Simulation summary

With DFT (PBEsol), we obtain for YIr2O6 (P-31m) (remark: not the ground state) a formation energy of -1.5 eV per atom.